Relaxed structures from a DFT study of Zn at the coincidence interface of Cu(001) with TiN(001)

They can include metastable forms and reference structures, such as a clean host or a free molecule. Learned potentials proposed many of the starting structures, and made any amorphous part.

A periodic cell (Cu104N36Ti36Zn), relaxed in r2SCAN with the first 31 atoms held:
177
Lattice="-7.5849 5.0566 0 -5.0566 -7.5849 0 3.7924 -2.5283 23.6599" pbc="T T T"
Ti -2.956 -7.203 19.231
Ti -5.434 -5.484 19.231
N -3.381 -5.057 19.236
Ti -1.305 -4.626 19.229
Ti -8.009 -3.838 19.235
Ti -3.754 -2.96 19.229
N -1.678 -2.529 19.236
Ti 0.374 -2.102 19.231
N 2.525 -1.682 19.234
Ti -2.104 -0.383 19.231
N -0.001 -0.001 19.191
Ti -4.635 1.309 19.235
N -2.529 1.681 19.234
N -0.866 -6.723 19.313
N 0.861 -4.191 19.315
N -5.921 -3.395 19.315
Ti -6.322 -1.265 19.269
N -4.193 -0.863 19.313
Cu -1.182 -6.408 21.412
Cu 1.172 -3.877 21.412
Cu -6.232 -3.709 21.412
Cu -3.877 -1.178 21.412
Cu -6.346 -6.317 21.674
Cu -3.788 -6.297 21.678
Cu -1.272 -1.289 21.678
Cu 1.286 -1.269 21.674
Cu -1.25 -8.886 21.751
Cu -3.756 -3.778 21.751
Cu -1.303 -3.808 21.751
Cu -3.809 1.3 21.751
Cu -6.322 -1.265 21.855
Cu -5.069 -6.328 1.544
Cu -10.118 -3.799 1.537
Cu -7.593 -3.79 1.536
Cu -5.055 1.258 1.536
Cu -2.529 1.267 1.536
Cu -7.579 3.796 1.545
Cu -5.052 -3.803 1.56
Cu -2.531 -3.794 1.555
Cu -10.104 -1.258 1.562
Cu -7.587 -1.278 1.551
Cu -5.06 -1.254 1.552
Cu -2.543 -1.273 1.561
Cu -7.595 1.271 1.56
Cu -6.332 -5.059 3.323
Cu -3.797 -5.063 3.345
Cu -11.376 -2.528 3.332
Cu -8.858 -2.541 3.342
Cu -6.324 -2.532 3.336
Cu -3.799 -2.529 3.35
Cu -1.268 -2.524 3.344
Cu -8.848 -0.004 3.349
Cu -6.323 0 3.337
Cu -3.79 0.008 3.342
Cu -1.274 -0.006 3.333
Cu -6.317 2.525 3.323
Cu -3.796 2.525 3.324
Cu -5.079 -6.321 5.104
Cu -10.117 -3.822 5.128
Cu -7.594 -3.818 5.12
Cu -5.084 -3.807 5.118
Cu -2.532 -3.795 5.122
Cu -10.128 -1.281 5.135
Cu -7.586 -1.276 5.115
Cu -5.06 -1.258 5.118
Cu -2.523 -1.253 5.14
Cu 0.014 -1.27 5.105
Cu -7.567 1.275 5.115
Cu -5.055 1.283 5.122
Cu -2.534 1.286 5.13
Cu -3.822 -7.654 6.892
Cu -3.865 -5.089 6.889
Cu -8.849 -2.58 6.87
Cu -6.332 -2.55 6.894
Cu -3.811 -2.549 6.872
Cu -1.196 -2.506 6.893
Cu -8.837 0.012 6.865
Cu -6.323 0.021 6.892
Cu -3.8 0.051 6.88
Cu -1.239 0.06 6.892
Cu -6.377 -5.063 6.986
Cu -6.28 2.522 6.991
Cu -3.8 2.529 7.016
Cu -2.551 -6.437 8.481
Cu -2.527 -3.804 8.534
Cu -2.509 -1.157 8.483
Cu -5.07 -1.353 8.617
Cu -7.591 -1.167 8.627
Cu -7.618 -3.676 8.708
Cu -5.04 1.156 8.712
Cu -5.106 -6.347 8.759
Cu -5.075 -3.87 8.781
Cu 0.051 -1.249 8.76
Cu -7.596 1.319 8.813
Cu -10.042 -4.019 9.19
Cu -2.6 1.502 9.186
Cu -3.374 -5.175 10.264
Cu -1.649 -2.423 10.252
Cu -6.364 -2.479 10.422
Cu -8.923 -2.02 10.392
Cu -3.729 -0.47 10.373
Cu -6.296 -0.038 10.429
Cu -3.8 -7.512 10.555
Cu -1.265 -0.075 10.553
Zn -3.963 -2.897 10.856
Cu -5.703 -5.236 10.953
Cu -1.081 -4.656 10.982
Cu 0.657 -2.355 10.954
Cu -8.019 -4.152 11.057
Cu -4.624 1.64 11.057
N -2.961 -7.17 12.977
N -5.487 -5.468 12.977
Ti -3.362 -5.105 12.958
N -1.252 -4.643 12.98
Ti -10.125 -4.134 13.002
N -8.014 -3.793 13.017
Ti -5.915 -3.346 13.027
N -3.801 -2.951 12.986
Ti -1.685 -2.486 12.957
N 0.433 -2.117 12.98
Ti -8.373 -1.68 12.98
N -6.318 -1.265 13.017
Ti -4.262 -0.843 12.988
N -2.091 -0.418 12.977
Ti -0.002 -0.002 12.99
Ti -6.726 0.816 13.019
N -4.623 1.262 13.016
Ti -2.515 1.605 13
N -3.369 -5.059 15.018
N -10.116 -4.211 15.035
N -1.686 -2.531 15.017
N 0 -0.001 15.024
N -2.526 1.681 15.034
Ti -2.939 -7.153 15.084
Ti -5.474 -5.474 15.065
Ti -1.272 -4.634 15.065
Ti -8.012 -3.8 15.071
N -5.9 -3.373 15.063
Ti -3.786 -2.955 15.063
Ti 0.42 -2.112 15.066
N -8.425 -1.684 15.051
Ti -6.32 -1.264 15.117
N -4.216 -0.846 15.052
Ti -2.116 -0.433 15.084
N -6.742 0.842 15.06
Ti -4.631 1.271 15.072
Ti -2.534 -9.264 17.159
N -2.948 -7.165 17.193
Ti -0.837 -6.741 17.188
N -5.475 -5.477 17.185
Ti -3.366 -5.065 17.157
N -1.263 -4.634 17.188
Ti 0.842 -4.22 17.184
N -8.004 -3.792 17.198
Ti -5.899 -3.365 17.183
N -3.794 -2.952 17.192
Ti -1.693 -2.521 17.156
N 0.417 -2.11 17.185
N -6.321 -1.265 17.236
Ti -4.22 -0.847 17.186
N -2.11 -0.422 17.193
Ti 0 -0.002 17.155
N -4.639 1.264 17.198
Ti -2.525 1.676 17.158
Cu -2.514 -7.561 23.393
Cu 0.001 -7.611 23.432
Cu -2.508 -5.087 23.435
Cu -0.028 -5.062 23.431
Cu -7.553 -5.035 23.432
Cu -5.082 -5.043 23.394
Cu 2.491 -2.553 23.431
Cu -5.034 -2.526 23.431
Cu -2.553 -2.501 23.436
Cu 0.021 -2.544 23.394
Cu -5.062 0.023 23.432
Cu -2.547 -0.026 23.393
Cu -0.002 -0.001 23.418

A slab (Cu104N36Ti36Zn), relaxed in r2SCAN with the first 31 atoms held:
177
Lattice="-7.5849 5.0566 0 -5.0566 -7.5849 0 0 0 35.75" pbc="T T F"
Ti -5.434 -5.484 12.796
N -3.381 -5.057 12.801
Ti -8.009 -3.838 12.8
Ti -3.754 -2.96 12.795
Ti -10.541 -2.147 12.797
Ti -6.322 -1.265 12.835
Ti -2.104 -0.383 12.797
N -0.001 -0.001 12.756
Ti -8.89 0.43 12.795
Ti -4.635 1.309 12.8
N -2.529 1.681 12.799
N -9.263 2.527 12.801
Ti -7.211 2.954 12.796
N -5.06 3.374 12.799
N -5.921 -3.395 12.881
N -8.451 -1.667 12.879
N -4.193 -0.863 12.879
N -6.724 0.865 12.881
Cu -6.232 -3.709 14.977
Cu -8.767 -1.352 14.977
Cu -3.877 -1.178 14.977
Cu -6.413 1.179 14.977
Cu -6.346 -6.317 15.24
Cu -1.272 -1.289 15.243
Cu -11.373 -1.241 15.243
Cu -6.299 3.787 15.24
Cu -8.835 -3.83 15.317
Cu -3.756 -3.778 15.316
Cu -8.888 1.248 15.316
Cu -3.809 1.3 15.317
Cu -6.322 -1.265 15.42
N -5.481 -5.48 6.497
N -8.008 -3.792 6.499
N -3.796 -2.951 6.499
N -10.537 -2.108 6.498
N -6.323 -1.266 6.511
N -2.108 -0.424 6.498
N -8.849 0.42 6.499
N -4.637 1.261 6.5
N -7.164 2.949 6.498
Ti -1.691 -2.531 6.649
Ti -10.955 -0.001 6.649
Ti -0.002 -0.001 6.64
Ti -2.531 1.688 6.649
Ti -5.058 3.366 6.649
Ti -5.899 -3.369 6.661
Ti -8.425 -1.689 6.661
Ti -4.22 -0.842 6.661
Ti -6.746 0.837 6.661
N -5.9 -3.369 8.628
N -1.689 -2.529 8.605
N -8.426 -1.688 8.629
N -4.219 -0.843 8.629
N -10.956 -0.002 8.605
N -0.002 -0.001 8.594
N -6.745 0.838 8.629
N -2.53 1.686 8.606
N -5.059 3.368 8.606
Ti -5.478 -5.475 8.656
Ti -8.005 -3.792 8.66
Ti -3.796 -2.948 8.66
Ti -10.532 -2.11 8.656
Ti -6.323 -1.266 8.674
Ti -2.114 -0.421 8.656
Ti -8.849 0.417 8.66
Ti -4.64 1.261 8.66
Ti -7.167 2.944 8.655
Ti -5.904 -3.371 10.73
Ti -1.689 -2.526 10.706
Ti -8.428 -1.686 10.731
Ti -4.217 -0.844 10.731
Ti -10.957 -0.004 10.707
Ti -0.002 -0.001 10.709
Ti -6.741 0.841 10.73
Ti -2.529 1.685 10.707
Ti -5.06 3.369 10.707
N -5.477 -5.478 10.764
N -8.006 -3.792 10.775
N -3.797 -2.949 10.774
N -10.535 -2.111 10.764
N -6.323 -1.265 10.804
N -2.111 -0.42 10.765
N -8.849 0.419 10.773
N -4.639 1.261 10.776
N -7.169 2.947 10.764
Cu -7.555 -5.036 17.001
Cu -5.082 -5.045 16.961
Cu -7.584 -2.556 16.999
Cu -10.1 -2.507 16.961
Cu -5.034 -2.527 16.998
Cu -2.551 -2.499 17.002
Cu -10.094 -0.033 17.001
Cu -7.612 -0.005 16.998
Cu -5.062 0.022 17.002
Cu -2.546 -0.026 16.962
Cu -0.002 -0.002 16.988
Cu -7.564 2.512 16.962
Cu -5.091 2.504 17
Cu -6.324 -6.331 18.769
Cu -8.864 -3.799 18.778
Cu -6.312 -3.792 18.789
Cu -3.793 -3.81 18.775
Cu -11.386 -1.265 18.77
Cu -8.849 -1.277 18.786
Cu -6.325 -1.268 18.782
Cu -3.799 -1.258 18.789
Cu -1.26 -1.27 18.773
Cu -8.855 1.272 18.779
Cu -6.335 1.258 18.789
Cu -3.782 1.265 18.777
Cu -6.319 3.797 18.769
Cu -7.583 -5.059 20.568
Cu -5.06 -5.068 20.572
Cu -10.124 -2.528 20.571
Cu -7.591 -2.537 20.571
Cu -5.053 -2.534 20.572
Cu -2.536 -2.534 20.568
Cu -10.115 -0.008 20.572
Cu -7.595 -0.004 20.572
Cu -5.059 0.002 20.569
Cu -2.525 -0.006 20.569
Cu -0.001 -0.002 20.572
Cu -7.583 2.532 20.569
Cu -5.062 2.523 20.569
Cu -6.324 -1.269 22.346
Cu -6.326 -6.327 22.36
Cu -8.854 -3.801 22.35
Cu -6.323 -3.795 22.355
Cu -3.795 -3.801 22.358
Cu -11.382 -1.268 22.37
Cu -8.852 -1.271 22.361
Cu -3.796 -1.266 22.356
Cu -1.269 -1.272 22.353
Cu -8.851 1.264 22.35
Cu -6.327 1.259 22.356
Cu -3.793 1.26 22.352
Cu -6.323 3.788 22.361
Cu -7.591 -5.06 24.146
Cu -5.067 -5.056 24.145
Cu -10.111 -2.54 24.145
Cu -7.585 -2.535 24.146
Cu -5.058 -2.53 24.146
Cu -2.533 -2.532 24.146
Cu -10.109 0.001 24.145
Cu -7.587 -0.008 24.146
Cu -5.062 -0.006 24.143
Cu -2.534 -0.005 24.148
Cu -0.01 -0.012 24.146
Cu -7.589 2.52 24.147
Cu -5.062 2.518 24.146
Cu -6.32 -6.325 25.945
Cu -8.854 -3.798 25.945
Cu -6.323 -3.798 25.946
Cu -3.795 -3.804 25.945
Cu -11.381 -1.269 25.91
Cu -8.857 -1.272 25.946
Cu -6.324 -1.272 25.942
Cu -3.796 -1.268 25.942
Cu -1.268 -1.271 25.945
Cu -8.854 1.257 25.945
Cu -6.328 1.256 25.942
Cu -3.797 1.26 25.941
Cu -6.324 3.791 25.945
Cu -7.598 -5.062 27.68
Cu -5.087 -5.037 27.707
Cu -10.092 -2.56 27.707
Cu -7.579 -2.535 27.681
Cu -5.055 -2.527 27.679
Cu -2.532 -2.525 27.68
Cu -10.092 0.02 27.708
Cu -7.582 -0.011 27.678
Cu -5.061 -0.006 27.672
Cu -2.539 -0.003 27.679
Cu -0.029 -0.033 27.706
Cu -7.59 2.513 27.681
Cu -5.066 2.514 27.677
Zn -11.383 -1.271 29.326

A slab (Cu104N36Ti36Zn), relaxed in r2SCAN with the first 31 atoms held:
177
Lattice="-7.5849 5.0566 0 -5.0566 -7.5849 0 0 0 35.75" pbc="T T F"
Ti -5.434 -5.484 12.796
N -3.381 -5.057 12.801
Ti -8.009 -3.838 12.8
Ti -3.754 -2.96 12.795
Ti -10.541 -2.147 12.797
Ti -6.322 -1.265 12.835
Ti -2.104 -0.383 12.797
N -0.001 -0.001 12.756
Ti -8.89 0.43 12.795
Ti -4.635 1.309 12.8
N -2.529 1.681 12.799
N -9.263 2.527 12.801
Ti -7.211 2.954 12.796
N -5.06 3.374 12.799
N -5.921 -3.395 12.881
N -8.451 -1.667 12.879
N -4.193 -0.863 12.879
N -6.724 0.865 12.881
Cu -6.232 -3.709 14.977
Cu -8.767 -1.352 14.977
Cu -3.877 -1.178 14.977
Cu -6.413 1.179 14.977
Cu -6.346 -6.317 15.24
Cu -1.272 -1.289 15.243
Cu -11.373 -1.241 15.243
Cu -6.299 3.787 15.24
Cu -8.835 -3.83 15.317
Cu -3.756 -3.778 15.316
Cu -8.888 1.248 15.316
Cu -3.809 1.3 15.317
Cu -6.322 -1.265 15.42
N -5.481 -5.48 6.497
N -8.009 -3.792 6.499
N -3.796 -2.951 6.499
N -10.537 -2.108 6.498
N -6.323 -1.266 6.51
N -2.108 -0.423 6.498
N -8.85 0.42 6.499
N -4.637 1.261 6.5
N -7.164 2.949 6.497
Ti -1.691 -2.531 6.649
Ti -10.955 -0.001 6.649
Ti -0.002 -0.001 6.64
Ti -2.531 1.688 6.649
Ti -5.058 3.366 6.649
Ti -5.899 -3.368 6.661
Ti -8.425 -1.689 6.661
Ti -4.22 -0.842 6.661
Ti -6.746 0.837 6.661
N -5.9 -3.369 8.628
N -1.689 -2.529 8.605
N -8.426 -1.688 8.629
N -4.219 -0.843 8.629
N -10.956 -0.002 8.605
N -0.002 -0.001 8.594
N -6.745 0.838 8.628
N -2.53 1.686 8.606
N -5.059 3.368 8.606
Ti -5.478 -5.475 8.655
Ti -8.005 -3.792 8.66
Ti -3.796 -2.948 8.66
Ti -10.532 -2.11 8.656
Ti -6.323 -1.266 8.674
Ti -2.114 -0.421 8.656
Ti -8.849 0.417 8.66
Ti -4.64 1.261 8.66
Ti -7.167 2.944 8.655
Ti -5.904 -3.371 10.73
Ti -1.688 -2.526 10.706
Ti -8.428 -1.686 10.731
Ti -4.217 -0.844 10.731
Ti -10.957 -0.004 10.706
Ti -0.002 -0.001 10.709
Ti -6.742 0.841 10.73
Ti -2.529 1.685 10.707
Ti -5.06 3.369 10.707
N -5.477 -5.478 10.764
N -8.006 -3.791 10.775
N -3.797 -2.949 10.774
N -10.535 -2.111 10.765
N -6.323 -1.265 10.804
N -2.111 -0.42 10.765
N -8.849 0.419 10.773
N -4.639 1.261 10.776
N -7.169 2.948 10.764
Cu -7.554 -5.035 17
Cu -5.082 -5.042 16.961
Cu -7.584 -2.553 16.998
Cu -10.1 -2.506 16.962
Cu -5.034 -2.526 16.998
Cu -2.551 -2.497 17.002
Cu -10.093 -0.032 17.001
Cu -7.612 -0.003 16.998
Cu -5.061 0.024 17.001
Cu -2.545 -0.023 16.963
Cu -0.002 -0.001 16.988
Cu -7.563 2.513 16.961
Cu -5.091 2.506 17.001
Cu -6.325 -6.326 18.77
Cu -8.862 -3.796 18.778
Cu -6.313 -3.788 18.788
Cu -3.791 -3.805 18.776
Cu -11.385 -1.261 18.768
Cu -8.847 -1.275 18.787
Cu -6.323 -1.265 18.783
Cu -3.798 -1.255 18.79
Cu -1.26 -1.268 18.771
Cu -8.854 1.277 18.777
Cu -6.334 1.26 18.79
Cu -3.782 1.269 18.779
Cu -6.319 3.799 18.77
Cu -5.057 -7.583 20.57
Cu -7.582 -5.054 20.573
Cu -5.059 -5.063 20.57
Cu -10.123 -2.523 20.569
Cu -7.589 -2.533 20.576
Cu -5.051 -2.531 20.572
Cu -2.534 -2.528 20.573
Cu -10.113 -0.002 20.568
Cu -7.596 0.001 20.574
Cu -5.058 0.006 20.571
Cu -2.522 -0.003 20.569
Cu -7.584 2.536 20.571
Cu -5.061 2.528 20.571
Cu -6.322 -1.264 22.345
Cu -6.321 -6.323 22.363
Cu -8.855 -3.791 22.351
Cu -6.318 -3.792 22.358
Cu -3.792 -3.796 22.363
Cu -11.379 -1.26 22.364
Cu -8.854 -1.265 22.365
Cu -3.793 -1.263 22.357
Cu -1.264 -1.264 22.359
Cu -8.855 1.268 22.356
Cu -6.326 1.266 22.355
Cu -3.789 1.263 22.351
Cu -6.324 3.796 22.364
Cu -7.591 -5.05 24.142
Cu -7.583 -2.529 24.142
Cu -5.058 -2.523 24.146
Cu -7.584 -0.002 24.141
Cu -5.061 0.003 24.14
Cu -2.532 0.001 24.148
Cu -5.057 2.525 24.139
Cu -5.063 -5.055 24.151
Cu -10.114 -2.531 24.151
Cu -2.529 -2.523 24.157
Cu -10.111 0.003 24.156
Cu -0.002 0 24.153
Cu -7.589 2.525 24.151
Cu -6.323 -6.314 25.941
Cu -8.856 -3.786 25.942
Cu -6.32 -3.792 25.945
Cu -3.797 -3.795 25.942
Cu -11.38 -1.266 25.935
Cu -8.852 -1.268 25.941
Cu -6.325 -1.263 25.937
Cu -3.799 -1.257 25.942
Cu -1.258 -1.256 25.948
Cu -8.852 1.257 25.949
Cu -6.321 1.262 25.937
Cu -3.793 1.269 25.936
Cu -6.319 3.79 25.94
Cu -7.596 -5.045 27.676
Cu -5.085 -5.034 27.71
Cu -10.095 -2.558 27.708
Cu -7.582 -2.527 27.677
Cu -5.069 -2.517 27.678
Cu -10.092 0.013 27.71
Cu -7.575 -0.005 27.68
Cu -5.06 0.004 27.676
Cu -2.539 0.02 27.68
Cu -0.026 -0.025 27.708
Cu -7.571 2.517 27.682
Cu -5.054 2.517 27.674
Zn -2.526 -2.516 27.78
Cu -11.383 -1.269 29.25

A slab (Cu104N36Ti36Zn), relaxed in r2SCAN with the first 31 atoms held:
177
Lattice="-7.5849 5.0566 0 -5.0566 -7.5849 0 0 0 35.75" pbc="T T F"
Ti -5.434 -5.484 12.796
N -3.381 -5.057 12.801
Ti -8.009 -3.838 12.8
Ti -3.754 -2.96 12.795
Ti -10.541 -2.147 12.797
Ti -6.322 -1.265 12.835
Ti -2.104 -0.383 12.797
N -0.001 -0.001 12.756
Ti -8.89 0.43 12.795
Ti -4.635 1.309 12.8
N -2.529 1.681 12.799
N -9.263 2.527 12.801
Ti -7.211 2.954 12.796
N -5.06 3.374 12.799
N -5.921 -3.395 12.881
N -8.451 -1.667 12.879
N -4.193 -0.863 12.879
N -6.724 0.865 12.881
Cu -6.232 -3.709 14.977
Cu -8.767 -1.352 14.977
Cu -3.877 -1.178 14.977
Cu -6.413 1.179 14.977
Cu -6.346 -6.317 15.24
Cu -1.272 -1.289 15.243
Cu -11.373 -1.241 15.243
Cu -6.299 3.787 15.24
Cu -8.835 -3.83 15.317
Cu -3.756 -3.778 15.316
Cu -8.888 1.248 15.316
Cu -3.809 1.3 15.317
Cu -6.322 -1.265 15.42
N -5.481 -5.481 6.498
N -8.009 -3.793 6.499
N -3.796 -2.952 6.499
N -10.537 -2.109 6.498
N -6.323 -1.266 6.511
N -2.108 -0.424 6.498
N -8.849 0.419 6.499
N -4.637 1.26 6.5
N -7.165 2.948 6.497
Ti -1.691 -2.532 6.649
Ti -10.955 -0.002 6.649
Ti -0.002 -0.003 6.641
Ti -2.531 1.687 6.649
Ti -5.058 3.365 6.649
Ti -5.899 -3.369 6.661
Ti -8.425 -1.69 6.661
Ti -4.22 -0.843 6.662
Ti -6.746 0.836 6.662
N -5.9 -3.37 8.628
N -1.689 -2.53 8.605
N -8.426 -1.689 8.629
N -4.219 -0.844 8.629
N -10.956 -0.003 8.605
N -0.002 -0.002 8.594
N -6.745 0.837 8.628
N -2.53 1.685 8.606
N -5.059 3.367 8.606
Ti -5.478 -5.476 8.655
Ti -8.005 -3.793 8.66
Ti -3.796 -2.949 8.66
Ti -10.532 -2.111 8.656
Ti -6.323 -1.267 8.675
Ti -2.113 -0.422 8.656
Ti -8.85 0.416 8.66
Ti -4.64 1.261 8.66
Ti -7.167 2.943 8.655
Ti -5.904 -3.372 10.73
Ti -1.688 -2.527 10.706
Ti -8.428 -1.687 10.731
Ti -4.217 -0.845 10.731
Ti -10.957 -0.005 10.706
Ti -0.002 -0.002 10.709
Ti -6.742 0.84 10.73
Ti -2.529 1.684 10.707
Ti -5.06 3.369 10.707
N -5.477 -5.479 10.764
N -8.006 -3.792 10.775
N -3.797 -2.95 10.774
N -10.535 -2.111 10.765
N -6.323 -1.266 10.804
N -2.111 -0.42 10.765
N -8.849 0.418 10.773
N -4.639 1.26 10.776
N -7.169 2.947 10.764
Cu -7.554 -5.036 16.999
Cu -5.082 -5.043 16.961
Cu -7.584 -2.554 16.997
Cu -10.1 -2.507 16.961
Cu -5.034 -2.527 16.998
Cu -2.552 -2.498 17.001
Cu -10.094 -0.033 17.001
Cu -7.612 -0.004 16.998
Cu -5.062 0.023 17.001
Cu -2.545 -0.025 16.962
Cu -0.003 -0.002 16.988
Cu -7.564 2.513 16.96
Cu -5.091 2.505 17.001
Cu -6.326 -6.328 18.77
Cu -8.862 -3.798 18.776
Cu -6.314 -3.79 18.788
Cu -3.792 -3.807 18.776
Cu -11.386 -1.263 18.768
Cu -8.847 -1.277 18.787
Cu -6.324 -1.267 18.782
Cu -3.798 -1.256 18.789
Cu -1.26 -1.27 18.771
Cu -8.855 1.276 18.777
Cu -6.335 1.258 18.789
Cu -3.783 1.268 18.778
Cu -6.321 3.797 18.77
Cu -7.584 -5.056 20.573
Cu -5.061 -5.065 20.569
Cu -10.123 -2.526 20.568
Cu -7.59 -2.536 20.576
Cu -5.053 -2.533 20.571
Cu -2.535 -2.531 20.573
Cu -10.114 -0.005 20.569
Cu -7.596 -0.002 20.571
Cu -5.059 0.004 20.569
Cu -2.524 -0.005 20.568
Cu -0.002 -0.001 20.568
Cu -7.584 2.533 20.573
Cu -5.062 2.525 20.568
Cu -6.324 -1.265 22.346
Cu -6.324 -6.325 22.362
Cu -8.858 -3.796 22.353
Cu -6.32 -3.794 22.357
Cu -3.795 -3.8 22.359
Cu -11.382 -1.266 22.36
Cu -8.854 -1.269 22.363
Cu -3.798 -1.264 22.356
Cu -1.267 -1.266 22.356
Cu -8.853 1.263 22.353
Cu -6.324 1.262 22.357
Cu -3.792 1.26 22.352
Cu -6.323 3.792 22.363
Cu -7.591 -5.055 24.142
Cu -5.063 -5.059 24.149
Cu -10.115 -2.531 24.149
Cu -7.585 -2.534 24.142
Cu -5.06 -2.527 24.145
Cu -2.53 -2.53 24.142
Cu -10.115 0 24.148
Cu -7.587 -0.003 24.145
Cu -2.534 -0.003 24.146
Cu -0.004 -0.005 24.15
Cu -7.592 2.524 24.143
Cu -5.06 2.521 24.145
Cu -5.061 -0.003 24.153
Cu -6.324 -6.325 25.937
Cu -8.857 -3.787 25.943
Cu -6.321 -3.803 25.943
Cu -3.798 -3.798 25.939
Cu -11.382 -1.266 25.931
Cu -8.854 -1.267 25.939
Cu -6.327 -1.273 25.94
Cu -3.792 -1.268 25.94
Cu -1.26 -1.265 25.943
Cu -8.862 1.258 25.944
Cu -6.331 1.262 25.94
Cu -3.793 1.266 25.939
Cu -6.322 3.791 25.938
Cu -7.601 -5.056 27.678
Cu -5.09 -5.044 27.705
Cu -10.089 -2.546 27.705
Cu -7.577 -2.535 27.679
Cu -5.056 -2.537 27.678
Cu -2.529 -2.52 27.678
Cu -10.104 0.025 27.705
Cu -7.595 -0.008 27.678
Cu -2.526 0.001 27.679
Cu -7.592 2.514 27.68
Cu -5.065 2.53 27.676
Cu -7.604 5.024 27.703
Zn -5.061 -0.003 27.776
Cu -11.385 -1.268 29.246
